crystal & symmetry & system & method & result \\
\hline
Zr$_{8}$Si(001) surface & I4/mmm, #139 & 6.3 Å thin film & r2SCAN & work function 3.6 eV \\
ordered AlP$_{0.5}$Sb$_{0.5}$ & Pmc2$_{1}$, #26 & Zn-for-Al substitution (Zn$_{Al}$) (site 2 of 2), 1 of 16 replaced & HSE06 & calculated widest gap near the Fermi level 1.204 eV; calculated gap between filled and empty levels 0.000 eV \\
FrLuSe2 & R-3m & (11-20) surface, 10.3 Å film & HSE06 & surface energy 0.4 J/m2 \\
Na$_{10}$SrSn$_{12}$ & I-43m, #217 & K-for-Na substitution (K$_{Na}$) (4-fold site), 1 of 20 replaced & r2SCAN & lattice constant a 11.31 Å; mean distance from the doped site to its 4 nearest neighbours 3.415 Å; change in volume per atom 1.300 % \\
CrFe5Ni6 & C2/m & - & PET-OMat-S (machine-learned potential) & shear modulus (Hill average) 89.82 GPa; Young's modulus (Hill average) 228.2 GPa; Poisson's ratio (Hill average) 0.270; longitudinal speed of sound in a polycrystal 5.812 km/s; transverse speed of sound in a polycrystal 3.262 km/s; elastic Debye temperature 483.0 K \\
TaMoTe$_{4}$ & Pmn2$_{1}$, #31 & nanosheet, 1-layer slab & r2SCAN+SOC & density of states within about 0.2 eV of the Fermi level 0.297 states/eV per atom \\
Co$_{2}$Ag$_{2}$Cu & R3m, #160 & neutral missing Co atom (V$_{Co}$) (next to 6 Ag and 6 Co), pure-element reservoirs, 35-atom supercell & PBEsol & defect formation energy 0.6 eV \\
BaFe$_{2}$H$_{6}$(10-11) surface & P6/mmm, #191 & 9.2 Å thin film & PBEsol & net moment 0.5 μB/atom \\
Li$_{2}$CaHfF$_{8}$ & I-4, #82 & neutral Hf interstitial (Hf$_{i}$), cell size N$_{atoms}$ = 24 & vdW-DF & net spin moment of the cell 2 μB \\
KAgO$_{2}$ & Pmmm, #47 & neutral missing Ag atom (V$_{Ag}$), pure-element reservoirs, 32-atom supercell & SevenNet-l3i5 (machine-learned potential) & defect formation energy 2.8 eV \\
K$_{2}$MnCl$_{4}$Br$_{2}$ & I4/mmm, #139 & - & vdW-DF2 & largest spin moment on one atom 2.822 μB \\
CaAl$_{2}$Te$_{4}$(100) surface & I422, #97 & 4.0 Å thin film & PBEsol & ionization energy 5.5 eV \\